Task: estimate the HSE06-D3(BJ)//r²SCAN+rVV10 with a ωB97M-V cluster correction result for the reaction O-H* + InMe2(dmp) → O-InMe(dmp)* + CH4 (first ligand exchange; dmp = 3-dimethylaminopropyl) on α-cristobalite SiO2(101) with 4.9 single silanols per nm² (1.63 nm² cell) (remark: not checked against measurements; includes a rearrangement after desorption).
Answer: E_des of the gas-phase product -0.29 eV

Q: What does r²SCAN+rVV10 give for the etch step (*Si)SiF3 + Br(g) → *Si• + SiBrF3(g) (Br• breaking the last Si-Si back bond; once the site has reacted with 2 F2) on Si(100)-(2×1) passivated with one F per dimer atom (two per dimer) (simulation cell with a 1.18 nm² cross-section parallel to the surface) (remark: not checked against measurements; its electronic state is in doubt)?
A: The desorption energy of the volatile product is 0.50 eV.

Task: estimate the RPBE//r²SCAN+rVV10 result for the etch step *NH2 + *NH → *N + NH3(g) (NH3 forming from NH2 and a neighbouring NH; once the site has reacted with 3 HBr) on clean β-Si₃N₄(0001) surface (computational cell spanning 1.50 nm² in the surface plane) (remark: not checked against measurements; the surface is metastable, as it has a lower form).
Answer: desorption energy E_des of the volatile product 1.09 eV